## orthorhombic HfZr3O8 (hafnium zirconium oxide) in C222, using the HfTi3O8 cell parameters
r2SCAN meta-GGA results
hole effective mass mh* harmonically averaged over directions: 0.951 m_e

## Ti2MoGe2 in P4/mbm
PET-OMAD-S (machine-learned potential) results
isotropic shear modulus μ (Hill approximation): 99.09 GPa
Young's modulus (Voigt–Reuss–Hill average): 246.9 GPa
c11: 300.7 GPa
c12: 137.3 GPa
c13: 91.86 GPa
c33: 235.2 GPa

## orthorhombic Bi2S2Se in Immm
r2SCAN0 results
average volume per atom: 29.6 Å³/atom

## TaTi2Se6 in C2/m, -1.2% biaxial strain in the (001) plane
r2SCAN+D3(BJ) results
largest Ti–ligand distance in the first coordination shell: 2.587 Å
strain component in the direction normal to (001): 1.223 %